Formula & Space group & Case & Method & Remark & Result \\
\hline
Al2Se2ClBr & No. 25 & Br-site Te, 1 in every 4, with -1.2% equibiaxial strain parallel to (001) in the ordered crystal's frame & r²SCAN+D3(BJ) & doubtful: it includes the strain energy of another functional's geometry & energy of substitution 2.58 eV \\
Ga2TeSe & No. 186 & nanosheet, 1 layer thick & r²SCAN+D3(BJ) & doubtful: it includes the strain energy of another functional's geometry & formation energy from the elements -0.47 eV/atom \\
Pb2Ge2SSeTe2 & No. 25 & - & SevenNet-l3i5 (machine-learned potential) & - & atomic volume 29.3 Å³ per atom \\
SnPtSe4 & No. 15 & - & PBE & doubtful & DOS near EF (about ±0.4 eV) 0.121 states/eV per atom \\
lonsdaleite (C) & P63/mmc & (10-11) surface, 8.7 Å film, hydrogen-capped & optB88-vdW & - & VBM depth below vacuum 3.55 eV \\
W4S7Te & No. 156 & neutral vacant W site (site 3 of 4), calculated in a cell of 36 atoms & revTPSS & - & computed occupied-unoccupied gap 0.000 eV \\
perovskite lanthanum lutetium oxide (100) & - & slab thickness = 6.0 Å & PBE+D3(BJ) & doubtful: it includes the strain energy of another functional's geometry & γ_surf 1.33 J m⁻² \\
Sn3Ge5S3Se5 & No. 6 & - & rev-vdW-DF2 & - & electron band mass 0.33 m_e \\
GeSSe & No. 9 & - & PET-OMat-S (machine-learned potential) & - & G_VRH 11.57 GPa; isotropic Young's modulus in the Voigt–Reuss–Hill (VRH) scheme 27.86 GPa \\
Hf2TaS5Se & No. 8 & nanosheet, 1 layer thick & LDA & doubtful: it includes the strain energy of another functional's geometry & formation energy from the elements -1.39 eV/atom \\
LiSi2N3 & No. 36 & neutral interstitial H atom, 36-atom simulation cell, with respect to the elemental phases & PET-OMat-S (machine-learned potential) & - & defect formation enthalpy ΔHf 0.61 eV \\
MnNiP & No. 189 & P-site S (next to 6 Mn and 3 Ni), 1 out of 9 & PBE & - & lattice constant a 5.864 Å; c 3.474 Å; doped-site bond distance d_avg, averaged over the 9 nearest neighbours 2.435 Å; relative change in mean atomic volume 0.702 % \\